Calculated properties

| formula | symmetry | system | experimental value | method | remark | result |
|---|---|---|---|---|---|---|
| Zr4NiSn | P4/mcc | neutral Ni vacancy, 24-atom cell | - | PBEsol+DMFT | - | maximum PM-phase persistent d-shell moment 0.057 μ_B; largest instantaneous d-shell moment m_inst 1.058 μ_B |
| Ta5Nb4Pd | P4/mmm | (110) face, 9.3 Å slab | - | PBEsol | - | work function Φ 4.68 eV |
| Hf2CrN3 | Immm | - | - | HSE06 | doubtful: it includes the strain energy of another functional's geometry | formation energy -1.39 eV atom⁻¹ |
| SrZn2P2 | I4/mmm | Ag substituting for Zn, 1 in 10 | - | r2SCAN | - | substitutional energy 1.02 eV |
| Sr5Au2Ga | Fmmm | Hg substituting for Ga, 1 in 4 | - | LDA | doubtful: it includes the strain energy of another functional's geometry | substitutional energy -0.59 eV |
| CaIr2GaSi | - | thin film exposing the (100) face, thickness t ≈ 8 Å (ordered-cell indices), Eu substitution at the outermost Ca sites | - | HSE06 | - | electronic density of states near the Fermi level (within about 0.2 eV) 0.340 states/eV per atom; spin polarisation in the vicinity of the Fermi level 0.13 %; maximum atom-resolved spin moment 6.954 μ_B |
| Ba4Au3 | R-3m | (10-11) face, 9.4 Å slab | - | PBEsol+SOC | - | electronic density of states near the Fermi level (within about 0.2 eV) 0.987 states/eV per atom |
| TaW4Mo5 | P4/mmm | (101) face, 9.3 Å slab | - | HSE06 | - | calculated bandgap energy 0.00 eV |
| Ba2Ca7Se3Te6 | Cm | - | - | HSE06 | - | cell volume per atom 32.7 Å3/atom |
| InAl2PSb2 | Imm2 | - | - | evGW@r²SCAN | - | calculated bandgap energy 1.79 eV |
| Rh2NiAl4 | R-3m | (0001) face, 13.3 Å slab | - | HSE06 | doubtful: it includes the strain energy of another functional's geometry | surface energy 1.62 J/m2 |
| RbHgSbSe3 | P21/c | Al substituting for Hg, 1 in 4 | - | SCAN | - | calculated E_LUMO − E_HOMO 0.000 eV |
| Cd2SSe | Pmmn | (100) surface, 3.9 Å film | - | N12-SX | - | calculated minimum direct band gap 1.857 eV |
| rhombohedral LaGaO3 | R-3c | - | LaGaO3 (orthorhombic perovskite, Pnma): band gap 4.4 eV | HSE06 | - | calculated largest eigenvalue gap in the neighborhood of the Fermi level 5.500 eV; calculated E_LUMO − E_HOMO 5.500 eV |
| TaAuAl | P4/nmm | (100) face, 8.5 Å slab | - | r²SCAN+SOC | - | surface energy 1.99 J/m2 |
| RhPt5 | P4/mmm | (110) face, 3.9 Å slab | - | r²SCAN+SOC | - | calculated bandgap energy 0.00 eV |
| PtFeO2 | - | thin film exposing the (11-20) face, thickness t ≈ 8 Å (ordered-cell indices), Cr substitution at the outermost Fe sites | - | r2SCAN | - | electronic density of states near the Fermi level (within about 0.2 eV) 0.277 states/eV per atom; spin polarisation in the vicinity of the Fermi level 27.52 %; maximum atom-resolved spin moment 3.949 μ_B |
| CaZr3N4 | P6_3/mmc | titanium on the zirconium site (Ti_Zr) (site 2 of 2), 1 of 18 replaced | - | r²SCAN+SOC | doubtful: it includes the strain energy of another functional's geometry | substitutional energy 0.58 eV |
| Ca5Ag2Cd | Fmmm | indium on the silver site (In_Ag), 1 of 8 replaced | - | v2-sregTM | - | electronic density of states near the Fermi level (within about 0.4 eV) 0.739 states/eV per atom |
| Cd4SeSTe2 | Pm | - | - | PBEsol | - | cell volume per atom 30.2 Å3/atom |
| PdNi2Ge2 | P1 | - | - | PBEsol | - | electronic density of states near the Fermi level (within about 0.4 eV) 0.430 states/eV per atom |
| Ba2In2O5 | C2/m | (001) surface, 5.9 Å film | - | r2SCAN | - | electron affinity χ 3.43 eV |
| CuAl2-type Ta2Ni | - | - | band gap 0 eV (C16, a metal, no gap) | HSE06 | - | calculated bandgap energy 0.00 eV |
| PdAl2 | Fm-3m | ruthenium on the aluminum site (Ru_Al), 1 of 32 replaced | - | MS1 | doubtful | electronic density of states near the Fermi level (within about 0.4 eV) 0.389 states/eV per atom |
| RhPdCuAl | F-43m | neutral palladium on the copper site (Pd_Cu), 32-atom supercell, referenced to the pure elements | - | r2SCAN | - | formation energy E_f 0.75 eV |
| Cr2CoNi5 | I4/mmm | - | - | PBEsol | doubtful | cell volume per atom 10.6 Å3/atom |
| pyrite-type GeN2 | - | - | - | DD-PBE0 | - | calculated largest eigenvalue gap in the neighborhood of the Fermi level 3.745 eV; calculated E_LUMO − E_HOMO 3.745 eV |
| Sc2GeO5 | I4_1/amd | - | - | r2SCAN | - | C33 197.0 GPa; C44 81.39 GPa; Poisson's ratio (Hill) 0.288; aggregate compressional wave velocity V_P 8.470 km/s; shear sound speed (polycrystalline) 4.623 km/s; elastic Debye temperature θ_D 648.6 K |
| Ba3Sr5Mg | Imm2 | - | - | rev-vdW-DF2 | - | electronic density of states near the Fermi level (within about 0.4 eV) 1.323 states/eV per atom |
| Ba3Au3Ag2 | Cmcm | (110) surface, 8.8 Å film | - | LDA | - | work function Φ 1.76 eV |
| CaAu5Ge2 | Immm | - | - | r²SCAN-L | doubtful: it includes the strain energy of another functional's geometry | formation energy -0.22 eV atom⁻¹ |
| CaRhAsF | P4/nmm | - | - | PET-MAD-S 1.6 (machine-learned potential) | - | lowest optical phonon frequency at Γ (imaginary shown as negative) 88.45 cm^-1 |